MACE-MPA-0 (machine-learned potential) run on Ag7Cu3 (C2/m) finished: bulk modulus B_0 = 91 GPa
r2SCAN+rVV10 run on Sc8Fe2InGa5 (I4/mmm) finished: enthalpy of formation = -0.49 eV/atom
rev-vdW-DF2 run on trigonal VSn4S8Se2 (P3m1, trigonal) finished: net magnetization = 0.07 μ_B/atom
PBEsol run on Pb3MgS4 (P4/mmm), +1% biaxial strain in the (001) plane finished: energy relative to the unstrained structure = 2.234 meV atom⁻¹, average in-plane normal stress (+ tensile, − compressive) = 1.479 GPa